Simulation summary

AMSET (r2SCAN's bands fitted to HSE06's, with spin-orbit coupling) predicts that Li2MgSiS4 (Pmn21) has a mobility with 10¹⁹ holes per cm³ at 300 K by AMSET of 6 cm²/(V s), a rate at which polar phonons scatter holes in the pure crystal at 300 K of 77.2 per ps and a share of polar phonons in the pure crystal's scattering of holes at 300 K of 62 %.